Calculated properties

Formula, Symmetry, Method, Result
PtGeS4, C2/m, r²SCAN+SOC, spin splitting ΔEVB 0.00 meV; VB spin-splitting coefficient α 0.00 eV Å; conduction-band spin splitting 0.00 meV; conduction-band spin-splitting coefficient α 0.00 eV Å
Ga5O7(OH), P63mc, r²SCAN+SOC, spin splitting ΔEVB 0.00 meV; conduction-band spin splitting 0.00 meV
KYZnCl6, P-31c, r²SCAN+SOC, spin splitting ΔEVB 0.00 meV; VB spin-splitting coefficient α 0.00 eV Å; conduction-band spin splitting 0.00 meV; conduction-band spin-splitting coefficient α 0.00 eV Å
Ba5Ag2F12, C2/m, r²SCAN+SOC, spin splitting ΔEVB 0.00 meV; VB spin-splitting coefficient α 0.00 eV Å; conduction-band spin splitting 0.00 meV; conduction-band spin-splitting coefficient α 0.00 eV Å
AgSnSbS4, Imma, r²SCAN+SOC, spin splitting ΔEVB 0.00 meV; VB spin-splitting coefficient α 0.00 eV Å; conduction-band spin splitting 0.00 meV; conduction-band spin-splitting coefficient α 0.00 eV Å
AgZnPO4 (silver zinc phosphate), I-4, r²SCAN+SOC, spin splitting ΔEVB 53 meV; conduction-band spin splitting 0.00 meV
RaCaMgP2, Cmc21, r²SCAN+SOC, spin splitting ΔEVB 8 meV; VB spin-splitting coefficient α 0.18 eV Å; conduction-band spin splitting 0.00 meV
ZnSn2F6, C2/m, r²SCAN+SOC, spin splitting ΔEVB 0.00 meV; VB spin-splitting coefficient α 0.00 eV Å; conduction-band spin splitting 0.00 meV; conduction-band spin-splitting coefficient α 0.00 eV Å
K2HgSnSe4, I-42m, r²SCAN+SOC, spin splitting ΔEVB 0.00 meV; VB spin-splitting coefficient α 0.05 eV Å; conduction-band spin splitting 1 meV
TiSb(PO4)3, R3c, r²SCAN+SOC, spin splitting ΔEVB 0.00 meV; conduction-band spin splitting 0.00 meV
HfF4·3H2O, P21/c, r²SCAN+SOC, spin splitting ΔEVB 0.00 meV; VB spin-splitting coefficient α 0.00 eV Å; conduction-band spin splitting 0.00 meV; conduction-band spin-splitting coefficient α 0.00 eV Å
19H-silicon carbide, -, r²SCAN+SOC, spin splitting ΔEVB 0.00 meV; conduction-band spin splitting 0.00 meV